Computed values

- Cs<sub>3</sub>CaMg<sub>2</sub>Cl<sub>9</sub> (P-3m1): r2SCAN+rVV10 shifted to the HSE06 gap refractive index in the long-wavelength limit 1.71, optical permittivity ε<sub>opt</sub> 2.93, refractive index at a wavelength of 589 nm 1.73, birefringence Δn at long wavelengths 0.000, birefringence (λ = 589 nm) 0.000, ν<sub>d</sub> 49
- HfZr2Ge2 (P4/mbm): r2SCAN atomic volume 19.3 Å³ per atom